[binary-encounter-Bethe (BEB) theory on G0W0 levels//ωB97X-D3(BJ)] gaseous InMe(OtBu), name: (tert-butoxo)(methyl)indium (remark: not checked against measurements): total electron-impact ionization cross section at 50 eV = 20.6 Å², total electron-impact ionization cross section at 70 eV = 21.8 Å², total electron-impact ionization cross section at 100 eV = 21.3 Å², total electron-impact ionization cross section at 200 eV = 17.1 Å², total electron-impact ionization cross section at 500 eV = 10.2 Å², total electron-impact ionization cross section at 1000 eV = 6.25 Å²
[binary-encounter-Bethe (BEB) theory on G0W0 levels//ωB97X-D3(BJ)] gaseous TiCp(OH), name: (cyclopentadienyl)(hydroxo)titanium (remark: not checked against measurements): total electron-impact ionization cross section at 50 eV = 17.7 Å², total electron-impact ionization cross section at 70 eV = 18.6 Å², total electron-impact ionization cross section at 100 eV = 18.2 Å², total electron-impact ionization cross section at 200 eV = 14.6 Å², total electron-impact ionization cross section at 500 eV = 8.67 Å², total electron-impact ionization cross section at 1000 eV = 5.28 Å²
[binary-encounter-Bethe (BEB) theory on G0W0 levels//ωB97X-D3(BJ)] gaseous LaMe, name: methyllanthanum (remark: not checked against measurements): total electron-impact ionization cross section at 50 eV = 12.4 Å², total electron-impact ionization cross section at 70 eV = 11.8 Å², total electron-impact ionization cross section at 100 eV = 10.7 Å², total electron-impact ionization cross section at 200 eV = 7.69 Å², total electron-impact ionization cross section at 500 eV = 4.23 Å², total electron-impact ionization cross section at 1000 eV = 2.50 Å²
[binary-encounter-Bethe (BEB) theory on G0W0 levels//ωB97X-D3(BJ)] gaseous HfCpCl, name: chloro(cyclopentadienyl)hafnium (remark: not checked against measurements; a ground state's spin is unsure; spin-contaminated): total electron-impact ionization cross section at 50 eV = 20.5 Å², total electron-impact ionization cross section at 70 eV = 21.0 Å², total electron-impact ionization cross section at 100 eV = 20.0 Å², total electron-impact ionization cross section at 200 eV = 15.4 Å², total electron-impact ionization cross section at 500 eV = 8.83 Å², total electron-impact ionization cross section at 1000 eV = 5.31 Å²
[binary-encounter-Bethe (BEB) theory on G0W0 levels//ωB97X-D3(BJ)] gaseous NbS, name: niobium monosulfide (remark: not checked against measurements): total electron-impact ionization cross section at 50 eV = 11.6 Å², total electron-impact ionization cross section at 70 eV = 11.4 Å², total electron-impact ionization cross section at 100 eV = 10.4 Å², total electron-impact ionization cross section at 200 eV = 7.73 Å², total electron-impact ionization cross section at 500 eV = 4.32 Å², total electron-impact ionization cross section at 1000 eV = 2.57 Å²
[binary-encounter-Bethe (BEB) theory on G0W0 levels//ωB97X-D3(BJ)] gaseous Te(vinyl)2, name: divinyltellurium (remark: not checked against measurements): total electron-impact ionization cross section at 50 eV = 15.9 Å², total electron-impact ionization cross section at 70 eV = 16.2 Å², total electron-impact ionization cross section at 100 eV = 15.2 Å², total electron-impact ionization cross section at 200 eV = 11.5 Å², total electron-impact ionization cross section at 500 eV = 6.51 Å², total electron-impact ionization cross section at 1000 eV = 3.89 Å²
[binary-encounter-Bethe (BEB) theory on G0W0 levels//ωB97X-D3(BJ)] gaseous InH2, name: indium dihydride (remark: not checked against measurements): total electron-impact ionization cross section at 50 eV = 5.61 Å², total electron-impact ionization cross section at 70 eV = 5.71 Å², total electron-impact ionization cross section at 100 eV = 5.45 Å², total electron-impact ionization cross section at 200 eV = 4.37 Å², total electron-impact ionization cross section at 500 eV = 2.67 Å², total electron-impact ionization cross section at 1000 eV = 1.66 Å²
[binary-encounter-Bethe (BEB) theory on Hartree-Fock orbitals with an ωB97M-V threshold] gaseous RhCp(vtms)(CO), name: carbonyl(cyclopentadienyl)(vinyltrimethylsilane)rhodium (remark: not checked against measurements): total electron-impact ionization cross section at 50 eV = 32.2 Å², total electron-impact ionization cross section at 70 eV = 34.4 Å², total electron-impact ionization cross section at 100 eV = 33.8 Å², total electron-impact ionization cross section at 200 eV = 27.1 Å², total electron-impact ionization cross section at 500 eV = 16.1 Å², total electron-impact ionization cross section at 1000 eV = 9.78 Å²
[binary-encounter-Bethe (BEB) theory on G0W0 levels//ωB97X-D3(BJ)] gaseous AlMe(NH3), name: ammine(methyl)aluminium (remark: not checked against measurements): total electron-impact ionization cross section at 50 eV = 11.3 Å², total electron-impact ionization cross section at 70 eV = 11.2 Å², total electron-impact ionization cross section at 100 eV = 10.4 Å², total electron-impact ionization cross section at 200 eV = 7.74 Å², total electron-impact ionization cross section at 500 eV = 4.34 Å², total electron-impact ionization cross section at 1000 eV = 2.58 Å²
[binary-encounter-Bethe (BEB) theory on Hartree-Fock orbitals with an ωB97M-V threshold] gaseous NiMe2(cod), name: (1,5-cyclooctadiene)dimethylnickel (remark: not checked against measurements; its ionization threshold is unsure): total electron-impact ionization cross section at 50 eV = 24.7 Å², total electron-impact ionization cross section at 70 eV = 26.8 Å², total electron-impact ionization cross section at 100 eV = 26.8 Å², total electron-impact ionization cross section at 200 eV = 22.3 Å², total electron-impact ionization cross section at 500 eV = 13.7 Å², total electron-impact ionization cross section at 1000 eV = 8.46 Å²
[binary-encounter-Bethe (BEB) theory on Hartree-Fock orbitals with an ωB97M-V threshold] gaseous FeCp2, name: bis(cyclopentadienyl)iron (remark: not checked against measurements; its ionization threshold is unsure): total electron-impact ionization cross section at 50 eV = 24.0 Å², total electron-impact ionization cross section at 70 eV = 25.6 Å², total electron-impact ionization cross section at 100 eV = 25.2 Å²
[binary-encounter-Bethe (BEB) theory on G0W0 levels//ωB97X-D3(BJ)] gaseous Ni(NMe2), name: (dimethylamido)nickel (remark: not checked against measurements): total electron-impact ionization cross section at 50 eV = 12.9 Å², total electron-impact ionization cross section at 70 eV = 13.8 Å², total electron-impact ionization cross section at 100 eV = 13.8 Å², total electron-impact ionization cross section at 200 eV = 11.7 Å², total electron-impact ionization cross section at 500 eV = 7.45 Å², total electron-impact ionization cross section at 1000 eV = 4.71 Å²
[binary-encounter-Bethe (BEB) theory on Hartree-Fock orbitals with an ωB97M-V threshold] gaseous CoCp(NCMe), name: (acetonitrile)(cyclopentadienyl)cobalt (remark: not checked against measurements; a ground state's spin is unsure): total electron-impact ionization cross section at 50 eV = 17.5 Å², total electron-impact ionization cross section at 70 eV = 19.0 Å², total electron-impact ionization cross section at 100 eV = 19.0 Å², total electron-impact ionization cross section at 200 eV = 15.8 Å², total electron-impact ionization cross section at 500 eV = 9.77 Å², total electron-impact ionization cross section at 1000 eV = 6.06 Å²
[binary-encounter-Bethe (BEB) theory on G0W0 levels//ωB97X-D3(BJ)] gaseous Co(CO)(NO)(NMe3), name: carbonyl(nitrosyl)(trimethylamine)cobalt (remark: not checked against measurements; spin-contaminated): total electron-impact ionization cross section at 50 eV = 19.8 Å², total electron-impact ionization cross section at 70 eV = 21.7 Å², total electron-impact ionization cross section at 100 eV = 22.0 Å², total electron-impact ionization cross section at 200 eV = 18.7 Å², total electron-impact ionization cross section at 500 eV = 11.8 Å², total electron-impact ionization cross section at 1000 eV = 7.38 Å²
[binary-encounter-Bethe (BEB) theory on G0W0 levels//ωB97X-D3(BJ)] gaseous Pt(allyl)2, name: bis(allyl)platinum (remark: not checked against measurements): total electron-impact ionization cross section at 50 eV = 23.8 Å², total electron-impact ionization cross section at 70 eV = 24.7 Å², total electron-impact ionization cross section at 100 eV = 23.8 Å², total electron-impact ionization cross section at 200 eV = 18.7 Å², total electron-impact ionization cross section at 500 eV = 10.9 Å², total electron-impact ionization cross section at 1000 eV = 6.60 Å²
[binary-encounter-Bethe (BEB) theory on G0W0 levels//ωB97X-D3(BJ)] gaseous GeMe2(SiH3), name: dimethyl(silyl)germanium (remark: not checked against measurements): total electron-impact ionization cross section at 50 eV = 15.3 Å², total electron-impact ionization cross section at 70 eV = 15.4 Å², total electron-impact ionization cross section at 100 eV = 14.4 Å², total electron-impact ionization cross section at 200 eV = 10.7 Å², total electron-impact ionization cross section at 500 eV = 5.97 Å², total electron-impact ionization cross section at 1000 eV = 3.54 Å²